First-principles data

With LDA, we obtain for Ge1 Ta2 Te1 (Imm2) a density of electronic states g(E) within roughly 0.2 eV on either side of the Fermi level of 0.247 states/eV per atom and a ⟨vF⟩ of 3.739 10⁵ m/s. Calculations on the As1 Bi1 Lu1 Y1 (11-20) surface (R3m) (6.3 Å film) with PBEsol yield a density of electronic states g(E) within roughly 0.2 eV on either side of the Fermi level of 0.543 states/eV per atom. Calculations on a freestanding sheet of Mo1 S4 Ta1 (C2/m) (2 layers) with PBE+D3(BJ) yield a density of electronic states g(E) within roughly 0.2 eV on either side of the Fermi level of 0.465 states/eV per atom. With LDA, we obtain for the Al1 Ge1 Sr1 (11-20) surface (P-6m2) (4.3 Å film) a density of electronic states g(E) within roughly 0.2 eV on either side of the Fermi level of 0.998 states/eV per atom. With PBE, we obtain for a (111) film of NbZn3 (about 9 Å thick, with Ir for the outermost Zn) a density of electronic states g(E) within roughly 0.2 eV on either side of the Fermi level of 0.723 states/eV per atom. Calculations on the Au1 Co1 Cu1 In1 (110) surface (F-43m) (6.4 Å film) with PW91 yield a density of electronic states g(E) within roughly 0.2 eV on either side of the Fermi level of 0.842 states/eV per atom. Calculations on the Hf1 N3 Nb1 Ti1 (010) surface (Imm2) (4.4 Å film) with PBEsol yield a density of electronic states g(E) within roughly 0.2 eV on either side of the Fermi level of 0.512 states/eV per atom. Calculations on the Mo2 W1 (110) surface (I4/mmm) (8.9 Å film) with optB88-vdW yield a density of electronic states g(E) within roughly 0.2 eV on either side of the Fermi level of 0.876 states/eV per atom. With r²SCAN, we obtain for the Co2 Ni1 Si6 (11-20) surface (P-3m1) (3.8 Å film) a density of electronic states g(E) within roughly 0.2 eV on either side of the Fermi level of 0.476 states/eV per atom. Calculations on the Ge1 Pd2 Si1 (100) surface (Pmn21) (5.1 Å film) with PBEsol yield a density of electronic states g(E) within roughly 0.2 eV on either side of the Fermi level of 0.379 states/eV per atom. With PBE, we obtain for Al2 Ga1 Ti3 (P2/m) a density of electronic states g(E) within roughly 0.2 eV on either side of the Fermi level of 0.863 states/eV per atom. With LDA, we obtain for C1 Se1 W1 (Pmn21) a density of electronic states g(E) within roughly 0.2 eV on either side of the Fermi level of 0.348 states/eV per atom. With AM05, we obtain for the (001) surface of CoB (Pnma) (5.8 Å film) a density of electronic states g(E) within roughly 0.2 eV on either side of the Fermi level of 0.879 states/eV per atom. Calculations on the Hf2 Ta3 (001) surface (C2/m) (8.7 Å film) with LDA yield a density of electronic states g(E) within roughly 0.2 eV on either side of the Fermi level of 1.202 states/eV per atom. Calculations on the fcc Cu (111) surface (4.1 Å film) with LDA (VWN) yield a density of electronic states g(E) within roughly 0.2 eV on either side of the Fermi level of 0.351 states/eV per atom. With WC, we obtain for the (0001) surface of hcp Pb (P63/mmc) (11.7 Å film) a density of electronic states g(E) within roughly 0.2 eV on either side of the Fermi level of 0.585 states/eV per atom. With LDA, we obtain for the (10-10) surface of TaN (P63/mmc) (5.1 Å film) a density of electronic states g(E) within roughly 0.2 eV on either side of the Fermi level of 0.560 states/eV per atom. Calculations on Ag1 In1 Se2 (P3m1) with PBE+D3(BJ) yield a density of electronic states g(E) within roughly 0.2 eV on either side of the Fermi level of 0.180 states/eV per atom. Calculations on Nb1 P2 Ta1 (P-6m2) with PBE (remark: doubtful) yield a density of electronic states g(E) within roughly 0.2 eV on either side of the Fermi level of 0.175 states/eV per atom. Calculations on the Bi2 In2 Ni3 (001) surface (C2/m) (10.2 Å film) with r²SCAN yield a density of electronic states g(E) within roughly 0.2 eV on either side of the Fermi level of 0.457 states/eV per atom. With PBEsol, we obtain for the ThCr2Si2-type LaCo2P2 (101) surface (I4/mmm) (3.5 Å film) a density of electronic states g(E) within roughly 0.2 eV on either side of the Fermi level of 0.917 states/eV per atom, a spin polarisation in the vicinity of the Fermi level of -41.57 % and a largest local spin magnetic moment μ_spin of 0.320 Bohr magnetons. With PBEsol, we obtain for the C1 Ge1 Si2 (100) surface (P-4m2) (5.2 Å film) a density of electronic states g(E) within roughly 0.2 eV on either side of the Fermi level of 0.358 states/eV per atom. With vdW-DF-cx, we obtain for the face-centered tetragonal In (001) surface (15.7 Å film) a density of electronic states g(E) within roughly 0.2 eV on either side of the Fermi level of 0.503 states/eV per atom. With r²SCAN, we obtain for a slab cut parallel to the (110) plane of C1 Ta1 (about 8 Å thick) a density of electronic states g(E) within roughly 0.2 eV on either side of the Fermi level of 0.267 states/eV per atom.